Calculated properties

* Zn/GaP(110) interface with its 2-plane Si interlayer terminated by As on the Zn side: r2SCAN electron barrier 1.17 eV
* Au on 3-plane BeTe on GaAs(110): LDA electron barrier 1.21 eV, log10 of the density of mid-gap states 13.61 per eV and cm², work of separation 1.57 J/m²